Task: estimate the HSE06 hybrid DFT result for the (11-20) surface of MoZnInF6 (P312) (8.2 Å film).
Answer: mean nearest-neighbor separation 2.040 Å, film thickness measured between the outermost atomic centers 7.606 Å and shortest nearest-neighbor distance 1.871 Å

Task: estimate the HSE06 hybrid DFT result for ordered K0.4Li0.6Br (010) (C2/m) (6.3 Å slab).
Answer: mean nearest-neighbor separation 2.609 Å, film thickness measured between the outermost atomic centers 4.537 Å and shortest nearest-neighbor distance 2.374 Å

Q: What does r2SCAN meta-GGA give for the (010) surface of VCoNi2Si5 (Imm2) (7.6 Å film)?
A: The mean nearest-neighbor separation is 2.292 Å, the film thickness measured between the outermost atomic centers is 5.965 Å and the shortest nearest-neighbor distance is 2.211 Å.

Task: estimate the r2SCAN meta-GGA result for YNiIn (10-10) (P-62m) (12.7 Å slab).
Answer: mean nearest-neighbor separation 2.731 Å, film thickness measured between the outermost atomic centers 11.20 Å and shortest nearest-neighbor distance 2.646 Å

Task: estimate the r2SCAN meta-GGA result for Au4Si (001) (C222_1) (7.8 Å slab).
Answer: mean nearest-neighbor separation 2.487 Å, film thickness measured between the outermost atomic centers 5.238 Å and shortest nearest-neighbor distance 2.434 Å

Task: estimate the r2SCAN meta-GGA result for the (100) surface of RhAu3Cu4 (C2/m) (10.0 Å film).
Answer: mean nearest-neighbor separation 2.594 Å, film thickness measured between the outermost atomic centers 8.123 Å and shortest nearest-neighbor distance 2.552 Å

Q: What does r2SCAN+D3(BJ) give for a freestanding sheet of BiIn2SbTe6 (Pm) (1 monolayer)?
A: The mean nearest-neighbor separation is 2.966 Å, the thickness d from the bottommost to the topmost atom is 7.189 Å, the lattice parameter a is 4.291 Å and the b is 7.417 Å.

Q: What does r2SCAN meta-GGA give for the (110) surface of Sc5MnCu4 (P4/mmm) (4.5 Å film)?
A: The mean nearest-neighbor separation is 2.592 Å, the film thickness measured between the outermost atomic centers is 2.475 Å and the shortest nearest-neighbor distance is 2.574 Å.

Q: What does HSE06 hybrid DFT give for the (11-20) surface of LiAuC2 (P-6m2) (16.9 Å film)?
A: The mean nearest-neighbor separation is 1.679 Å, the film thickness measured between the outermost atomic centers is 15.56 Å and the shortest nearest-neighbor distance is 1.234 Å.

Q: What does HSE06 hybrid DFT give for the (001) surface of TlTaSe3 (Pnma) (7.4 Å film)?
A: The mean nearest-neighbor separation is 2.575 Å, the film thickness measured between the outermost atomic centers is 6.643 Å and the shortest nearest-neighbor distance is 2.364 Å.

Q: What does HSE06+D3 give for a sheet of Hf3Pt2Se10 (C2/m) (2 layers)?
A: The mean nearest-neighbor separation is 2.574 Å, the thickness d from the bottommost to the topmost atom is 9.744 Å and the average layer-to-layer distance is 6.318 Å.

Q: What does r2SCAN meta-GGA give for Pd3Ni2 (001) (C2/c) (8.6 Å slab)?
A: The mean nearest-neighbor separation is 2.580 Å, the film thickness measured between the outermost atomic centers is 6.667 Å and the shortest nearest-neighbor distance is 2.554 Å.

Q: What does DFT (PBEsol) give for IrCoGe2 (110) (P4/mmm) (8.2 Å slab)?
A: The mean nearest-neighbor separation is 2.465 Å, the film thickness measured between the outermost atomic centers is 6.460 Å and the shortest nearest-neighbor distance is 2.319 Å.

Task: estimate the r2SCAN meta-GGA result for the (110) surface of InGaSb2 (Pmc21) (7.7 Å film).
Answer: mean nearest-neighbor separation 2.670 Å, film thickness measured between the outermost atomic centers 5.754 Å and shortest nearest-neighbor distance 2.582 Å

Task: estimate the r2SCAN meta-GGA result for ZrNb3CN3 (11-20) (P3m1) (6.1 Å slab).
Answer: mean nearest-neighbor separation 2.085 Å, film thickness measured between the outermost atomic centers 4.625 Å and shortest nearest-neighbor distance 1.978 Å

Task: estimate the r2SCAN meta-GGA result for MgLaYAg (110) (P4mm) (10.6 Å slab).
Answer: mean nearest-neighbor separation 3.115 Å, film thickness measured between the outermost atomic centers 8.172 Å and shortest nearest-neighbor distance 2.986 Å

Q: What does HSE06 hybrid DFT give for the (11-20) surface of GaPbIO6 (P312) (10.3 Å film)?
A: The mean nearest-neighbor separation is 1.899 Å, the film thickness measured between the outermost atomic centers is 10.03 Å and the shortest nearest-neighbor distance is 1.766 Å.

Task: estimate the r2SCAN meta-GGA result for Pd8Cu3 (001) (C2/m) (9.4 Å slab).
Answer: mean nearest-neighbor separation 2.642 Å, film thickness measured between the outermost atomic centers 8.415 Å and shortest nearest-neighbor distance 2.630 Å

Q: What does HSE06 hybrid DFT give for Ba2SbSnP (010) (P2_1/m) (4.6 Å slab)?
A: The mean nearest-neighbor separation is 2.781 Å, the film thickness measured between the outermost atomic centers is 3.155 Å and the shortest nearest-neighbor distance is 2.452 Å.

Q: What does DFT (PBEsol) give for BaMn2Ge2 (101) (I4/mmm) (11.5 Å slab)?
A: The mean nearest-neighbor separation is 2.555 Å, the film thickness measured between the outermost atomic centers is 10.35 Å and the shortest nearest-neighbor distance is 2.323 Å.

Task: estimate the r2SCAN meta-GGA result for TaW2Mo (110) (Fm-3m) (6.7 Å slab).
Answer: mean nearest-neighbor separation 2.706 Å, film thickness measured between the outermost atomic centers 4.560 Å and shortest nearest-neighbor distance 2.689 Å

Q: What does r2SCAN meta-GGA give for Pt5Pd4 (001) (Immm) (11.7 Å slab)?
A: The mean nearest-neighbor separation is 2.728 Å, the film thickness measured between the outermost atomic centers is 9.907 Å and the shortest nearest-neighbor distance is 2.697 Å.

Q: What does DFT (PBEsol) give for a (11-20) film of Sc2SnN (about 10 Å thick (on the ordered crystal's own axes), with Lu for the outermost Sc)?
A: The mean nearest-neighbor separation is 2.367 Å, the thickness d from the bottommost to the topmost atom is 8.329 Å and the distance from a substituent to the closest unsubstituted atom of the slab is 2.130 Å.

Task: estimate the r2SCAN meta-GGA result for the (100) surface of CaNi3Sb2 (C2/m) (14.2 Å film).
Answer: mean nearest-neighbor separation 2.526 Å, film thickness measured between the outermost atomic centers 13.27 Å and shortest nearest-neighbor distance 2.345 Å

Q: What does r2SCAN meta-GGA give for the (10-10) surface of Hf2VC3 (P-3m1) (5.5 Å film)?
A: The mean nearest-neighbor separation is 2.059 Å, the film thickness measured between the outermost atomic centers is 4.602 Å and the shortest nearest-neighbor distance is 1.937 Å.

Task: estimate the DFT (PBEsol) result for a slab model of the (100) surface of Mg2Ag2In (thickness ≈ 8 Å, indices referred to the ordered cell, Au substituted for the outermost Ag).
Answer: mean nearest-neighbor separation 2.750 Å, thickness d from the bottommost to the topmost atom 6.050 Å and distance from a substituent to the closest unsubstituted atom of the slab 2.727 Å

Task: estimate the r2SCAN meta-GGA result for TiNiGe (010) (Pnma) (7.4 Å slab).
Answer: mean nearest-neighbor separation 2.379 Å, film thickness measured between the outermost atomic centers 6.055 Å and shortest nearest-neighbor distance 2.312 Å

Task: estimate the r2SCAN meta-GGA result for TiNi2Ga (110) (P4/mmm) (6.4 Å slab).
Answer: mean nearest-neighbor separation 2.477 Å, film thickness measured between the outermost atomic centers 4.499 Å and shortest nearest-neighbor distance 2.413 Å

Q: What does r2SCAN meta-GGA give for the (110) surface of CoNi5Cu4 (P4/mmm) (3.5 Å film)?
A: The mean nearest-neighbor separation is 2.386 Å, the film thickness measured between the outermost atomic centers is 1.764 Å and the shortest nearest-neighbor distance is 2.351 Å.

Q: What does r2SCAN meta-GGA give for the (100) surface of Au2PdSn (I-4m2) (4.1 Å film)?
A: The mean nearest-neighbor separation is 2.762 Å, the film thickness measured between the outermost atomic centers is 2.104 Å and the shortest nearest-neighbor distance is 2.721 Å.

Task: estimate the r2SCAN meta-GGA result for Mo3Ru2Ni (11-20) (P-6m2) (6.8 Å slab).
Answer: mean nearest-neighbor separation 2.516 Å, film thickness measured between the outermost atomic centers 5.275 Å and shortest nearest-neighbor distance 2.348 Å

Task: estimate the HSE06 hybrid DFT result for CaPdSeO6 (11-20) (P312) (7.5 Å slab).
Answer: mean nearest-neighbor separation 1.823 Å, film thickness measured between the outermost atomic centers 6.965 Å and shortest nearest-neighbor distance 1.639 Å